First-principles data

HSE06//r2SCAN+rVV10 predicts that AlN(0001) (initially 0.75 ML NH2 + 0.25 ML NH3 filling the Al top sites) with 1.0 Br atoms per nm² in place of NH2 (surface unit cell of 1.00 nm²) (remark: the polar slab has an unscreened field) has a valence band maximum of the slab's upper half relative to vacuum of -6.14 eV and a lowest unoccupied eigenvalue of the upper half of the slab, aligned to the vacuum level of -1.10 eV. r2SCAN+rVV10 predicts that bare α-quartz SiO2(0001), closed by siloxane bridges (surface unit cell of 1.44 nm²) has a valence band maximum of the slab's upper half relative to vacuum of -8.84 eV and a lowest unoccupied eigenvalue of the upper half of the slab, aligned to the vacuum level of -1.56 eV. HSE06//r2SCAN+rVV10 gives fluorinated wurtzite ZnO(0001), with 5.6 bridging F per nm², after replacing 2.8 O per nm² by 2 F each (1.08 nm² cell) (remark: a rebuilt layer, which a real surface needn't reach; the polar slab has an unscreened field) a valence band maximum of the slab's upper half relative to vacuum of -8.24 eV and a lowest unoccupied eigenvalue of the upper half of the slab, aligned to the vacuum level of -5.25 eV. r2SCAN+rVV10 gives Si0.5Ge0.5(100)-(2×1), one H on each dimer atom, with 0.8 H nm⁻² subsequently substituted by I (surface unit cell of 1.23 nm²) (remark: one random arrangement of the alloy; this method missed its lab check on level shifts) a valence band maximum of the slab's upper half relative to vacuum of -5.33 eV and a lowest unoccupied eigenvalue of the upper half of the slab, aligned to the vacuum level of -3.88 eV. HSE06//r2SCAN+rVV10 gives structurally rearranged NH2- and NH-functionalized amorphous Si3N4 with fluorine in place of 2.6 NH2 groups per square nanometer (surface unit cell of 1.16 nm²) (remark: one patch of a glass that a learned potential made) a valence band maximum of the slab's upper half relative to vacuum of -6.56 eV and a lowest unoccupied eigenvalue of the upper half of the slab, aligned to the vacuum level of -1.22 eV. HSE06//r2SCAN+rVV10 predicts that HCl-treated amorphous InGaZnO4 (bare before treatment, 12.0 HCl/nm² adsorbed) (surface unit cell of 1.16 nm²) (remark: a rebuilt layer, which a real surface needn't reach; one patch of a glass that a learned potential made) has a valence band maximum of the slab's upper half relative to vacuum of -8.74 eV and a lowest unoccupied eigenvalue of the upper half of the slab, aligned to the vacuum level of -3.90 eV. r2SCAN+rVV10 predicts that a rearranged form of hydroxylated hexagonal La2O3(0001), with OH, after replacing 10.0 OH per nm² by F (1.20 nm² cell) (remark: a rebuilt layer, which a real surface needn't reach) has a valence band maximum of the slab's upper half relative to vacuum of -6.08 eV and a lowest unoccupied eigenvalue of the upper half of the slab, aligned to the vacuum level of -1.85 eV. HSE06//r2SCAN+rVV10 predicts that the initially bare GaN(10-10) surface at HCl coverage of 3.0 nm⁻² (surface unit cell of 0.99 nm²) has a valence band maximum of the slab's upper half relative to vacuum of -7.53 eV and a lowest unoccupied eigenvalue of the upper half of the slab, aligned to the vacuum level of -3.75 eV. r2SCAN+rVV10 gives initially clean MgO(100) with 5.7 nm⁻² of O replaced, each by 2 Br (surface unit cell of 1.41 nm²) (remark: a rebuilt layer, which a real surface needn't reach) a valence band maximum of the slab's upper half relative to vacuum of -7.18 eV and a lowest unoccupied eigenvalue of the upper half of the slab, aligned to the vacuum level of -2.65 eV. HSE06//r2SCAN+rVV10 gives initially clean Si(100)-p(2×2) with buckled dimers after adsorption of 5.1 Br atoms per nm² (surface unit cell of 1.18 nm²) (remark: r2SCAN+rVV10 missed its lab check on level shifts) a valence band maximum of the slab's upper half relative to vacuum of -6.07 eV and a lowest unoccupied eigenvalue of the upper half of the slab, aligned to the vacuum level of -4.69 eV. HSE06//r2SCAN+rVV10 predicts that a rearranged form of bare β-Ga2O3(010), after adsorbing 2.9 HCl per nm² (1.37 nm² cell) has a valence band maximum of the slab's upper half relative to vacuum of -8.54 eV and a lowest unoccupied eigenvalue of the upper half of the slab, aligned to the vacuum level of -3.91 eV. HSE06//r2SCAN+rVV10 predicts that aminated monoclinic HfO2(001), with 3.8 bridging NH2 and 3.8 bridging OH per nm², after replacing 3.8 NH2 per nm² by Cl (surface unit cell of 1.05 nm²) (remark: the starting surface has a lower form) has a valence band maximum of the slab's upper half relative to vacuum of -8.20 eV and a lowest unoccupied eigenvalue of the upper half of the slab, aligned to the vacuum level of -2.73 eV. HSE06//r2SCAN+rVV10 gives hydroxylated rutile SnO2(110), with 4.7 terminal OH and 4.7 bridging OH per nm² (1.29 nm² cell) (remark: sensitive to the slab's thickness) a valence band maximum of the slab's upper half relative to vacuum of -8.39 eV and a lowest unoccupied eigenvalue of the upper half of the slab, aligned to the vacuum level of -5.00 eV. HSE06//r2SCAN+rVV10 predicts that a rearranged form of amorphous Al2O3 with OH (surface unit cell of 1.11 nm²) (remark: one patch of a glass that a learned potential made) has a valence band maximum of the slab's upper half relative to vacuum of -6.72 eV and a lowest unoccupied eigenvalue of the upper half of the slab, aligned to the vacuum level of -1.47 eV. HSE06//r2SCAN+rVV10 gives initially bare bixbyite In2O3(111), after replacing 1.7 O per nm² by S (surface unit cell of 1.78 nm²) a valence band maximum of the slab's upper half relative to vacuum of -6.93 eV and a lowest unoccupied eigenvalue of the upper half of the slab, aligned to the vacuum level of -5.03 eV. r2SCAN+rVV10 predicts that hydroxylated bixbyite Y2O3(111), with 3.1 bridging OH per nm², after adsorbing 4.1 HF per nm² (1.94 nm² cell) has a valence band maximum of the slab's upper half relative to vacuum of -5.55 eV and a lowest unoccupied eigenvalue of the upper half of the slab, aligned to the vacuum level of -1.17 eV. HSE06//r2SCAN+rVV10 predicts that a rearranged form of amorphous Ta2O5 with OH, after adsorbing 4.7 HF per nm² (1.27 nm² cell) (remark: a rebuilt layer, which a real surface needn't reach; one patch of a glass that a learned potential made) has a valence band maximum of the slab's upper half relative to vacuum of -8.66 eV and a lowest unoccupied eigenvalue of the upper half of the slab, aligned to the vacuum level of -3.73 eV. HSE06//r2SCAN+rVV10 predicts that initially bare Ge(100), with buckled dimers (p(2×2)), after adsorbing 9.4 N per nm² (1.28 nm² cell) (remark: a rebuilt layer, which a real surface needn't reach; r2SCAN+rVV10 missed its lab check on level shifts) has a valence band maximum of the slab's upper half relative to vacuum of -4.90 eV and a lowest unoccupied eigenvalue of the upper half of the slab, aligned to the vacuum level of -3.67 eV. r2SCAN+rVV10 gives initially bare InP(110), after adsorbing 2.0 HCl per nm² (1.47 nm² cell) (remark: this method missed its lab check on level shifts) a valence band maximum of the slab's upper half relative to vacuum of -6.17 eV and a lowest unoccupied eigenvalue of the upper half of the slab, aligned to the vacuum level of -4.67 eV. r2SCAN+rVV10 predicts that 4H-SiC(0001), with one H on each top Si atom, after adsorbing 8.1 H per nm² (surface unit cell of 0.98 nm²) (remark: a rebuilt layer, which a real surface needn't reach; on the hexagonally stacked one of this polytype's two terraces; this method missed its lab check on level shifts) has a valence band maximum of the slab's upper half relative to vacuum of -6.04 eV and a lowest unoccupied eigenvalue of the upper half of the slab, aligned to the vacuum level of -2.91 eV. HSE06//r2SCAN+rVV10 gives TiO2(110) (rutile, initially clean) + 2.6 HF(ads) per nm² (surface unit cell of 1.15 nm²) (remark: a rebuilt layer, which a real surface needn't reach; sensitive to the slab's thickness) a valence band maximum of the slab's upper half relative to vacuum of -8.73 eV and a lowest unoccupied eigenvalue of the upper half of the slab, aligned to the vacuum level of -4.83 eV.